Within TASK on r2SCAN geometries, 1.56 at.% Se-substituted Ge (Fd-3m, impurity density 6.8×10²⁰ cm⁻³) (non-SOC calculation, ordered array of neutral impurities, host at its undoped r2SCAN lattice constants, conduction band edge defined at L) (remark: not checked against measurements; its carriers are neither clearly free nor bound) is found to have a conduction band energy at the Γ point with respect to the CBM in the pristine host of -0.077 eV, a doping-induced shift of the Γ valley relative to the conduction band edge of -0.016 eV, an energy of the Δ valley (0.81 of the way from Γ to X) above the conduction band minimum in the undoped host of 0.439 eV and a shift in CB valley position relative to E_C after doping, at 0.81 of the distance from the zone center to X of 0.154 eV.
Rh(CH2CHCH2)3(ads) → Rh(CH2CHCH2)2(CH2CHCH)(ads) + H(ads) on Rh(111) at a CO precoverage of 7.6 nm⁻² (surface cell area 1.57 nm²) was studied in r2SCAN+rVV10//rev-vdW-DF2 (remark: the same calculation in rev-vdW-DF2 missed its lab check on clean surfaces' barriers; any barrier to entering the layer is left out; the slab's lower magnetic state isn't used), where its transition-state energy relative to the gas-phase reactant equals -1.99 eV.
Within HSE06 on r2SCAN geometries, an In atom (bonded to 5 O; 3.99 Å from the defect) (the higher in coupling of 2 such) at an O vacancy with one H 2.2 Å away (charge -1; as H on metal; the missing O was bonded to 1 In, 1 Ga and 2 Zn; the metals nearest to the vacant site are Zn at 1.4 Å, Ga at 1.5 Å, Zn at 2.0 Å, In at 2.4 Å and Zn at 3.4 Å) in amorphous In-Ga-Zn oxide (In:Ga:Zn = 4:2:3) (remark: such values missed their lab check, which had only other elements; a learned potential made the glass; it may ionize in a larger cell; metals trap two of the electrons, and in HSE06 such forms are almost never as stable as charge +1) is found to have a ¹¹⁵In NQCC (C_Q) of 282 MHz.
Within r2SCAN on r2SCAN+rVV10 geometries, one He atom in amorphous La2Si2O7 (at one cell's lowest site, centred 2.55 Å from the nearest atom of the undisturbed glass, closest contact He to O 2.59 Å) (remark: not checked against measurements; a learned potential made the glass) is found to have a solution energy E_sol (gas-phase reference, negative = bound) of 0.11 eV.
Within LAK on r2SCAN geometries, an In atom (neighbours O at 2.05, 2.12, 2.18 and 2.19 Å; H at 1.72 Å; nearest metal In at 3.02 Å; 1.72 Å from the defect) at an O vacancy with one H 2.4 Å away (charge 0; as H on metal; the missing O was bonded to 3 In and 1 Ga; the metals nearest to the vacant site are Ga at 1.6 Å, In at 2.3 Å, In at 2.5 Å, In at 3.6 Å and Ga at 3.8 Å) in amorphous In-Ga-Zn oxide (In:Ga:Zn = 3:1:1) (remark: not checked against measurements; a learned potential made the glass; it may ionize in a larger cell; the isotropic part lacks core polarization; this form is never the stable one in HSE06) is found to have a ¹¹⁵In hyperfine tensor average (A_xx + A_yy + A_zz)/3 of -161 MHz, a smallest-magnitude eigenvalue of the In-115 hyperfine matrix of -146 MHz, a second-strongest principal hyperfine coupling to the indium-115 nucleus of -166 MHz and a ¹¹⁵In hyperfine interaction along the principal axis of strongest coupling of -170 MHz.
the gas-phase ion-pair formation e⁻ + Si(CH2tBu)Cl3 → Si(CH2tBu)Cl2⁺ + Cl⁻ + e⁻ was studied in CCSD(T)//ωB97X-D3(BJ) (remark: not checked against measurements), where its thermodynamic threshold energy at 0 K equals 8.11 eV.
Within B3LYP-D4/C-PCM, the intermediate in the aqueous cleavage of the Mo-O bond of MoO2(OH)-OMoO2OH (a cluster model of MoO3) by F⁻ (2 further explicit waters, etchant at 1 mol/L, a path on which the metal first binds the new group; at this point: with the bond whole and a new group other than water on the metal) is found to have a length of the Mo–O bond to the leaving group of 1.901 angstrom, a molybdenum–fluorine distance in the new bond of 1.934 angstrom and a ∠(new ligand–central atom–leaving group) of 151 degrees.
Within LAK with a full core hole on r2SCAN geometries, an O atom (neighbours Ga at 1.85 Å (which has 4 O), In at 2.22 Å (6 O), In at 2.33 Å (6 O), In at 2.38 Å (6 O)) in In-Ga-O in the amorphous phase (In:Ga at. ratio 2:1) (undefected host, quenched structure no. 7, broadening width 1 eV, energies corrected to reproduce the experimental peak in ZnO) (remark: not checked against measurements; a learned potential made the glass) is found to have an O K-edge XAS peak cross-section (1st of 2 peaks) of 1.34 Mb and an O K-edge absorption cross section at the 2nd of 2 peaks of 0.68 Mb.
Cl on O's site in cubic Y2O3 [Ia-3] (charge 0, spin 1/2, about C1 symmetry, nucleus: Y with 6 O at 2.23 to 2.37 Å, 3.54 Å from the atom with the most spin) was studied in HSE06, where its net spin within the atom's Voronoi cell equals 0.140 electrons, its PAW-sphere s spin population of the atom equals 0.006 electrons, its p-projected spin magnetization within the atom's PAW sphere equals 0.023 electrons, its d contribution to the site's PAW-sphere spin magnetisation equals 0.068 electrons and its N_f↑ − N_f↓ in the atom's PAW sphere equals 0.004 electrons.
Within RPBE on r2SCAN geometries, amorphous Ni55W45 with one Ni atom replaced by V (average over sites) (remark: the same calculation in r2SCAN missed its lab check; a learned potential made the glass; only 1 site gave a value; sites were chosen for an easy hop of the host's atom) is found to have a Q − Q_self for the vacancy hop, with Ni as the self-diffusing atom (barrier difference less binding) of -0.11 eV.
Within HSE06//r2SCAN+rVV10, the removal of one surface atom as SrF2(g) on tetragonal SrTiO3(001) with SrO termination, initially bare, after uptake of 5.0 HF/nm² (1.21 nm² surface cell) (remark: not checked against measurements; a rebuilt layer, which a real surface needn't reach; an upper bound) is found to have a ΔE_removal at the most favorable site found, with any ligands drawn from the surface of 3.80 eV.
Within LDA, gadolinium-doped wurtzite GaN (33.3% of cation sites) ((0001) film, +2% biaxial strain, Ga32Gd16N48 SQS cell, homogeneous polarization switching via the h-BN-like structure) is found to have a spontaneous polarization P_s (half the switched charge along c) of 98.9 μC/cm².
Within rev-vdW-DF2, Ti(CH3)2Cp2 adsorbed on Si-terminated C54-TiSi2(111) precovered with 2.8 (Cp) per nm² (surface cell area 1.82 nm²) (remark: this method missed its lab check on clean surfaces) is found to have a binding energy to the surface (negative if bound) of -0.75 eV and a shift in adsorption energy vs. the clean surface (positive if weaker) of -0.08 eV.
N2H4 adsorbed on the Mo(110) surface precovered with 12.5 × 10^14 CO/cm² (surface cell area 1.12 nm²) was studied in RPBE//rev-vdW-DF2 (remark: the same calculation in rev-vdW-DF2 missed its lab check on clean surfaces), where its binding energy to the surface (negative if bound) equals 0.21 eV and its shift in adsorption energy vs. the clean surface (positive if weaker) equals 1.12 eV.
Au migration by the vacancy mechanism in NbAl3 [I4/mmm] (on Al's site, paired with a vacancy of Al, rich limits set by the pure elements or spontaneous vacancies, ignoring other compounds) was studied in r2SCAN (remark: this method missed its lab check; diffusion in real samples may be far faster), where its Q with thermal equilibrium vacancies (Nb-rich limit) equals 3.59 eV and its Q with thermal equilibrium vacancies (Al-rich limit) equals 4.23 eV.
A Zn atom (bonded to 4 O; 3.75 Å from the defect) at an O vacancy with one H 3.4 Å away (charge -1; as H on metal; the missing O was bonded to 1 Ga and 3 Zn; the metals nearest to the vacant site are Zn at 1.5 Å, Ga at 1.6 Å, Zn at 2.8 Å, Zn at 3.3 Å and Zn at 3.4 Å) in amorphous indium gallium zinc oxide with an atomic ratio of In:Ga:Zn = 1:1:2 was studied in HSE06 on r2SCAN geometries (remark: such values missed their lab check; a learned potential made the glass; metals trap two of the electrons, and in HSE06 such forms are almost never as stable as charge +1), where its ⁶⁷Zn NQCC (C_Q) equals 21.0 MHz.
Within TASK on r2SCAN+rVV10 geometries, 2H-WS2 (P63/mmc) with I on 2.08% of the S sites (7.7×10²⁰ cm⁻³) (bulk layered crystal, periodic array of neutral dopants, at the undoped r2SCAN+rVV10 lattice, no spin-orbit coupling) (remark: not checked against measurements; its carriers are neither clearly free nor bound) is found to have an electron–dopant coupling strength (RMS matrix element × cell volume, Δk = 0.66 Å⁻¹, 0.00 eV from the CB edge) of 67 eV Å³.
Zr on La's site next to a vacancy of O in hexagonal La2O3 [P-3m1] (charge 0, spin 1/2, on the O site with 4 La at a mean 2.39 Å, about Cs symmetry, nucleus: O with 1 Zr at 2.06 Å and 3 La at 2.37 to 2.46 Å, 2.06 Å from the atom with the most spin, mean of 2 alike) was studied in r2SCAN on HSE06 geometries (remark: this charge is never the stable one), where its net spin within the atom's Voronoi cell equals 0.050 electrons.
Within PBEsol ΔSCF on r2SCAN+rVV10 geometries, an O atom (in AlHO; bonded to H and Al) of the adsorbed product of the step (O)2AlMe* + H2O → (O)2Al(OH)* + CH4 (earlier: AlMe3 monomer binds at O-H and loses Me as CH4, then the grafted group loses Me as CH4 to another O-H) on hydroxylated α-Al2O3(0001), with 15.3 bridging OH per nm² (coverage 0.73 per nm²) (remark: not checked against measurements; the product may have lower forms) is found to have a ΔBE(O 1s) vs. gas-phase H2O (reference O bonded to 2 H) of -4.12 eV.
Dissolved Ta in HfC [Fm-3m] (rich limits set by the pure elements or spontaneous vacancies, ignoring other compounds) was studied in optB86b-vdW on r2SCAN geometries (remark: not checked against measurements), where its activation energy for interstitial diffusion at equilibrium under Hf-rich conditions, referenced to the most stable site equals 11.75 eV and its activation energy for interstitial diffusion at equilibrium under C-rich conditions, referenced to the most stable site equals 13.16 eV.
Within ωB97M-V//ωB97X-D3(BJ), the exchange reaction SiH(CH2CH3)2(CH3)(g) + Zn(C2H5)2(g) → SiH(CH2CH3)3(g) + Zn(C2H5)(CH3)(g) is found to have an Eckart tunnelling correction κ for the highest-energy TS at 100 °C of 1, an Eckart tunnelling correction κ for the highest-energy TS at 200 °C of 1, an Eckart tunnelling correction κ for the highest-energy TS at 300 °C of 1 and an Eckart tunnelling correction κ for the highest-energy TS at 400 °C of 1.
Within HSE06 on r2SCAN geometries, an In atom (bonded to 7 O; 3.89 Å from the defect) at an O vacancy holding one H (charge -1; as H on metal; the missing O was bonded to 3 In; nearest metals In at 1.7 Å, In at 1.9 Å, In at 2.2 Å, In at 3.3 Å and In at 3.7 Å) in In2O3 in the amorphous state (remark: such values missed their lab check, which had only other elements; a learned potential made the glass; the structure isn't a minimum in HSE06; it may ionize in a larger cell; metals trap two of the electrons, and in HSE06 such forms are almost never as stable as charge +1; the sign means little, as η is near 1) is found to have a ¹¹⁵In NQCC (C_Q) of 148 MHz.
SiH3N(CH3)2 adsorbate on the Si-terminated (011) surface of IrSi (axis setting b < a < c) precovered with 7.6 Si atoms per nm² (surface cell area 1.57 nm²) was studied in rev-vdW-DF2, where its nearest-neighbour N_ads–Si_surf distance equals 2.02 angstrom, its internal C-N bond length of the adsorbate equals 1.49 angstrom, its internal N-Si bond length of the adsorbate equals 1.83 angstrom and its max. Si-H bond length (adsorbate) equals 1.50 angstrom.
Within optB88-vdW//rev-vdW-DF2, SiH3N(CH3)2 adsorbed on Ni/Si-terminated NiSi(111) precovered with 1.9 Me-amd per nm² (1.54 nm² cell, Me-amd: N,N'-dimethylacetamidinate) (remark: the same calculation in rev-vdW-DF2 missed its lab check on clean surfaces; the layer rearranges into a higher form than its reference, and a lower one may exist; an adsorbed state may be short-lived; the search may have missed a lower arrangement of the layer) is found to have a binding energy to the surface (negative if bound) of -0.94 eV.